At the r2SCAN+rVV10 level, MgCp2 adsorbed on Ru(0001), with a full layer of H in fcc hollows (coverage 0.99 per nm², intact) shows a shortest nonbonded distance from adsorbate C to surface Ru of 3.60 Å.